Mg₂CdCl₆ (C2/m) by PET-OMAD-S+D3(BJ) (machine-learned potential) → VRH shear modulus G 13.86 GPa, VRH Young's modulus 35.08 GPa, ν (Hill average) 0.265
CoPd (P6̄m2), on the lattice of CoFe by GGA-PBEsol → computed band gap 0.00 eV [experiment: unstrained Pd0.5Co0.5 (alloy): band gap 0 eV (metallic, no gap)]